HSE06 on r2SCAN+rVV10 geometries predicts that wurtzite AlN alloyed with Mg and Ti at 16.7% and 16.7% of the cation sites, respectively ((0001) film, biaxial strain ε = +2%, one Al32Mg8Ti8N48 quasirandom cell, lowest-lying unconstrained +P to −P path found, 48 f.u.) has a calculated energy gap (at the transition state) of 2.7 eV.
PBEsol ΔSCF on HSE06 geometries gives an O atom (bonded to 1 H at 0.97 Å, 1 Si at 1.70 Å and 1 Hf at 2.21 Å; bonded to the added H; 0.9 Å into the amorphous SiO2 from the interface) at interstitial H (charge +1; 1.7 Å into the amorphous SiO2 from the interface) in a stack of a-Hf0.5Zr0.5O2-coated a-SiO2 (remark: atoms' shifts narrowly missed their lab check; one small model of the interface; includes this model's interface dipole) an O 1s core-level shift with respect to the mean binding energy in the interior of a-Hf0.5Zr0.5O2 without the defect of 3.38 eV, an oxygen 1s chemical shift excluding final-state screening, referred to the average photoemission line inside the amorphous Hf0.5Zr0.5O2 film without the defect of 1.85 eV and a final-state relaxation component of the oxygen 1s photoemission shift from the average line inside the amorphous Hf0.5Zr0.5O2 before the defect is introduced of 1.53 eV.
harmonic transition-state theory on RPBE//rev-vdW-DF2 predicts that the reaction MoO(OH)Br2* + H* → MoOBr2* + H2O* on Si-terminated Mo5Si3(110) (remark: only an estimate, as no saddle converged) has a log10 of the forward rate constant in s⁻¹ at 200 °C, per site at unit coverages of -4.2, a log10 of the forward rate constant in s⁻¹ at 300 °C, per site at unit coverages of -1.0, a log10 of the forward rate constant in s⁻¹ at 400 °C, per site at unit coverages of 1.3 and a log10 of the reverse rate constant in s⁻¹ at 300 °C, per site at unit coverages of 6.8.
DD-PBE0 on HSE06 geometries gives the complex formed by a Ti atom occupying a Hf lattice site and a Li interstitial defect in monoclinic hafnium oxide (space group P21/c) (charge -1, spin 1, about C1 symmetry, nucleus: O with 3 Hf at 2.09 to 2.18 Å and 1 Ti at 2.19 Å, 2.19 Å from the atom with the most spin) a Fermi contact hyperfine coupling a_iso of ¹⁷O of 2.29 MHz, a ¹⁷O dipolar hyperfine coupling T (A∥ = a_iso + 2T) of 0.77 MHz and a net spin within the atom's Voronoi cell of 0.036 electrons.
r2SCAN ΔSCF on r2SCAN+rVV10 geometries predicts that a surface Zr atom (bonded to 6 O, and to As of the adsorbate; 1.6 Å below the adsorbate-free surface's top heavy atom) beside intact adsorbed AsH3 on hydroxylated m-ZrO2(-111) slab with 4.5 bridge-bonded OH per nm² of surface (areal coverage of 0.75 per square nanometer) (remark: its lab check passed, but had no case like this; less sure for a transition metal in a compound) has a ΔEB(Zr 3d5/2) relative to the substrate line of -0.26 eV, an initial-state contribution to the substrate-referenced zirconium 3d5/2 binding-energy shift of -0.33 eV and a final-state contribution to the Zr 3d5/2 core-level shift relative to the substrate peak of 0.07 eV.
LAK on r2SCAN+rVV10 geometries predicts that Re-substituted 2H-WSe2 (P63/mmc, 3.12% of W replaced, N_Re = 5.0×10²⁰ cm⁻³) (bulk, supercell with neutral dopants, fixed undoped r2SCAN+rVV10 lattice, Wyckoff site symmetry mm2, spin-orbit coupling omitted) (remark: not checked against measurements; another form is close in energy, and other methods may prefer it) has a calculated mean energy of the in-gap dopant band (majority spin, VBM = 0) of 0.74 eV, a calculated in-gap impurity band minimum above the VBM (majority spin) of 0.68 eV, a calculated upper limit of the majority-spin band of impurity gap states above the valence-band maximum (VBM) of 0.80 eV, an in-gap impurity band filling (majority spin) of 100 %, a Re character of the majority-spin in-gap impurity band of 30 % and a combined contribution of the sites adjacent to the Re dopant to the spin-majority defect band in the gap of 14 %.
optB88-vdW on rev-vdW-DF2 geometries gives an ordered monolayer of the carboxylic acid C7H6O2 (R-COOH → RCOO* + ½ H2, R = phenyl) on clean tantalum (110) surface (Γ = 3.72 molecules nm⁻², 2/cell) (remark: not checked against measurements; a carboxylate has bent over, and binds through its carbon too) a per-molecule reaction energy ΔEr (from the uncoated surface and gaseous reactant, ΔEr < 0 favorable) of -3.81 eV.
HSE06 on r2SCAN geometries gives a Zn atom (bonded to 4 O; 3.78 Å from the defect) at an O vacancy with one H 3.1 Å away (charge -1; as H on metal; the missing O was bonded to 1 In, 1 Ga and 2 Zn; the metals nearest to the vacant site are In at 1.7 Å, In at 2.1 Å, Zn at 2.2 Å, Ga at 2.7 Å and Zn at 3.2 Å) in amorphous In-Ga-Zn oxide (In:Ga:Zn = 1:1:2) (remark: such values missed their lab check; a learned potential made the glass; metals trap two of the electrons, and in HSE06 such forms are almost never as stable as charge +1; includes a lasting rearrangement of the glass) a nuclear quadrupole coupling constant C_Q of ⁶⁷Zn of -25.5 MHz.